Simulation summary

trigonal B$_2$AsP [No. 156]; DFT-HSE06; computed least direct gap 3.28 eV; computed band gap with spin-orbit coupling 1.64 eV